First-principles data

compound, space group, theory, a-axis lattice constant [Å], c lattice constant [Å], ρ_calc [g/cm^3], mean nearest-neighbour (NN) spacing [Å], minimum interatomic distance [Å], measured
MnBi, P63/mmc, GGA-PBE, 4.305, 5.729, 9.534, 2.866, 2.864, "a = 4.3, c = 6.12 Å (NiAs type), density = 9040 kg/m³, or 9.04 g/cm³ (NiAs type)"